La₃SbBiAs in C2/c, #15, P = 1 GPa; DFT-HSE06; density of states within about 0.4 eV of the Fermi level 0.102 states/eV per atom
ordered Sn₀.₅Si₀.₅P in Cm, #8; DFT (LDA); density of states within about 0.4 eV of the Fermi level 0.083 states/eV per atom
Mg₆TlGaN in F-43m, #216; DFT-r2SCAN; density of states within about 0.4 eV of the Fermi level 0.374 states/eV per atom; highest zone-centre vibration of the computed cell 467.4 cm⁻¹; energy of mixing from Mg6Tl2N and Mg6Ga2N in the Fm-3m structure 5.732 meV/atom
Ta₃Te₄ in P6₃/m, #176; DFT-r2SCAN; density of states within about 0.4 eV of the Fermi level 0.373 states/eV per atom
ordered Hf₀.₅Zr₀.₅B₂ in Pmmm, #47, (1,1) superlattice; DFT-r2SCAN; density of states within about 0.4 eV of the Fermi level 0.094 states/eV per atom; Drude plasma energy (mean over directions) 4.680 eV; resistivity times mean free path, ρλ (mean over directions) 22.17 10⁻¹⁶ Ω m²
Cu₂AuAg₆Sn₃ in C2/m, #12; DFT-PBEsol; density of states within about 0.4 eV of the Fermi level 0.307 states/eV per atom; shear modulus (Hill average) 27.29 GPa; Young's modulus (Hill average) 75.57 GPa; highest zone-centre vibration of the computed cell 173.6 cm⁻¹; Poisson's ratio (Hill average) 0.385; longitudinal speed of sound in a polycrystal 3.705 km/s
Ba₄PtP in P2/m, #10; DFT-HSE06; density of states within about 0.4 eV of the Fermi level 0.553 states/eV per atom
AgTlO₂ in C2/m, #12; mBEEF; density of states within about 0.4 eV of the Fermi level 0.248 states/eV per atom
Co₆Zn₃Si₂Ge in Cmmm, #65, biaxially strained by -1% in the (001) plane; HSE12; density of states within about 0.4 eV of the Fermi level 0.302 states/eV per atom; energy relative to the unstrained cell 2.483 meV/atom; mean in-plane stress, positive in tension -3.720 GPa
B₃P₂Bi in P3m1, #156, in the B₃P₂Sb lattice; MGGAC; density of states within about 0.4 eV of the Fermi level 0.068 states/eV per atom
Hf₂Ti₃MoN₆ in P-3m1, #164; WC; density of states within about 0.4 eV of the Fermi level 0.490 states/eV per atom
Ir₅Co in P4/mmm, #123; DFT-r2SCAN; density of states within about 0.4 eV of the Fermi level 0.980 states/eV per atom; spin polarisation near the Fermi level -7.35 %; highest zone-centre vibration of the computed cell 242.6 cm⁻¹; largest spin moment on one atom 1.878 μB
Pb₆Se₅ in C2/m, #12; DFT-HSE06; density of states within about 0.4 eV of the Fermi level 0.137 states/eV per atom
HfNb₄Mo in Amm2, #38; DFT-HSE06; density of states within about 0.4 eV of the Fermi level 0.888 states/eV per atom; highest zone-centre vibration of the computed cell 224.3 cm⁻¹; energy of mixing from Hf5Mo and Nb5Mo in the Cmmm structure 49.68 meV/atom
W₃VSe₄Te₄ in Pmm2, #25; DFT-HSE06; density of states within about 0.4 eV of the Fermi level 0.176 states/eV per atom
Ti₃NbRu in R3m, #160; MS0; density of states within about 0.4 eV of the Fermi level 1.038 states/eV per atom; energy of mixing from Ti4Ru and Nb4Ru in the R-3m structure -2.990 meV/atom
Hf3Rh6Zn2Ga in Immm, at 10 GPa; DFT-HSE06; density of states within about 0.4 eV of the Fermi level 0.311 states/eV per atom
TaNb₃Au in Cm, #8; DFT-PBEsol; density of states within about 0.4 eV of the Fermi level 0.951 states/eV per atom; shear modulus (Hill average) 61.47 GPa; Young's modulus (Hill average) 166.7 GPa; highest zone-centre vibration of the computed cell 225.3 cm⁻¹; energy of mixing from Ta4Au and Nb4Au in the I4/m structure -0.241 meV/atom; Poisson's ratio (Hill average) 0.356
Ba3SrGa4Si4 in P-6m2, -1.5% uniaxial strain along [0001]; DFT-PBEsol; density of states within about 0.4 eV of the Fermi level 0.460 states/eV per atom; energy relative to the unstrained cell 1.342 meV/atom; uniaxial stress, positive in tension -1.154 GPa
PdTeSe in P21/c; v2-sregTM; density of states within about 0.4 eV of the Fermi level 0.528 states/eV per atom
B2 ScRu in Pm-3m; DFT-HSE06; density of states within about 0.4 eV of the Fermi level 0.533 states/eV per atom
SbAs₅P₆ in P31m, #157; r²SCAN+D4; density of states within about 0.4 eV of the Fermi level 0.109 states/eV per atom; energy of mixing from AsP and SbP in the P-3m1 structure 7.071 meV/atom
Ge₆SiC in Pm, #6; optB86b-vdW; density of states within about 0.4 eV of the Fermi level 0.154 states/eV per atom
Ru2C in Pnnm; DFT-HSE06; density of states within about 0.4 eV of the Fermi level 0.601 states/eV per atom
rock-salt ZrC in Fm-3m; HISS+SOC; density of states within about 0.4 eV of the Fermi level 0.075 states/eV per atom
V₂Zn₃ in P-1, #2; WC; density of states within about 0.4 eV of the Fermi level 0.686 states/eV per atom; spin polarisation near the Fermi level -3.13 %; largest spin moment on one atom 0.278 μB
V2NbCN2 in Imm2; DFT-HSE06; density of states within about 0.4 eV of the Fermi level 0.169 states/eV per atom
stannous telluride in P3m1, #156; DFT-r2SCAN; density of states within about 0.4 eV of the Fermi level 0.110 states/eV per atom
CaZn in P4/mmm, #123, in the EuZn lattice; DFT (LDA); density of states within about 0.4 eV of the Fermi level 0.686 states/eV per atom
ordered Ca₂In₀.₅Ga₂.₅Si in Imm2, #44; DFT-r2SCAN; density of states within about 0.4 eV of the Fermi level 0.339 states/eV per atom
CsCl-type ruthenium monosilicide; DFT-PBEsol; density of states within about 0.4 eV of the Fermi level 0.162 states/eV per atom; shear modulus (Hill average) 124.6 GPa; Young's modulus (Hill average) 325.4 GPa; elastic constant C11 550.0 GPa; elastic constant C12 144.4 GPa; elastic constant C44 88.94 GPa
WNb₃SSe₇ in P3m1, #156; rev-vdW-DF2; density of states within about 0.4 eV of the Fermi level 0.592 states/eV per atom